an intermediate of the gas-phase ligand exchange MoOF4 + Al(C2H5)3 → MoO(C2H5)F3 + Al(C2H5)2F, singlet, with both the old and the new bonds / ωB97X-V / Al-F bond distance (bond that forms during the reaction): 1.83 Å / Mayer bond order of the Al–F bond formed in the reaction: 0.48